Simulation summary

Mg3Hg3S4Se2 in P3m1; B3PW91; atomic volume: 25.7 Å3/atom